First-principles data

We ran r2SCAN+U on tetragonal KBaCo2O4 (I-4, #82) and found that its min ω_opt(Γ) over both magnetic orders is 91 cm⁻¹ and its spin-phonon shift at the Brillouin zone centre is 77 cm⁻¹.